## BaTaRhO₆ (barium tantalum rhodium oxide) (space group P312, trigonal), chlorine dopant on an oxygen site, dopant: Cl, 16.7%
DFT-PBEsol results
net spin magnetic moment per cell: 1 Bohr magnetons
highest spin magnetic moment among all atomic sites: 0.490 Bohr magnetons

## Ca2TeCl2 (space group P-3m1), Sb substituting for Te, 1 in 6
DFT (r2SCAN) results
remark: doubtful
net spin magnetic moment per cell: 1 Bohr magnetons